DFT results

With hybrid DFT (HSE06), we obtain for trigonal Be8Se3S5 (#156) (anion: S) an energy of hydrolysis to H2S of -1.18 eV per H₂O.

With r²SCAN+rVV10, we obtain for monoclinic Ta7Se2S (#8) (anion: S) an energy of hydrolysis to H2S of -1.18 eV per H₂O.

With r²SCAN+rVV10, we obtain for CaLu2ZrSeS5 (Cm) (anion: S) an energy of hydrolysis to H2S of -0.98 eV per H₂O.